hybrid DFT (HSE06) predicts that AlC4O2F2 (P-1, No. 2) (fixed TlC4O2F2 cell) has a calculated bandgap of 0.00 eV.
HSE06+D3(BJ) gives 6R-TaSe2 an electronic DOS in a window of about ±0.2 eV centered on the Fermi energy of 0.437 states/eV per atom.